Computed values

compound	case	theory	net spin on all the As atoms [electrons]	net spin on all the Ga atoms [electrons]	net spin on all the Sn atoms [electrons]
zinc blende gallium arsenide	complex of an As antisite on the Ga site and a Sn atom occupying a Ga lattice site, net charge 0, electron spin 1/2, roughly Cs local symmetry	HSE06 hybrid DFT	0.84	0.16	0.01